DFT results

Formula & Space group & Theory & Density of states within about 0.2 eV of the Fermi energy [states/eV per atom] & Spin polarization near E$_F$ [%] & Largest on-site spin moment [μB] \\
\hline
Fe1 La2 Mg1 S6 & No. 148 & BEEF-vdW & 0.617 & -77.11 & 1.552 \\